Simulation summary

Formula & Symmetry & Case & Functional & net magnetization [μ_B/atom] \\
\hline
lanthanum scandium titanium oxide (La$_2$ScTiO$_6$) & P2$_1$/c & (0 1 0) facet, thickness t = 5.7 Å & r2SCAN+D3(BJ)-ATM & 0.10 \\
MgCr5Te8 & F-43m & - & TPSS & 1.14 \\
Gd2ZrO5 & Cmcm & - & HSE06 & 1.75 \\
manganese aluminum germanide (MnAl$_2$Ge) & Cmcm & (0 0 1) facet, thickness t = 7.9 Å & HSE12 & 0.71 \\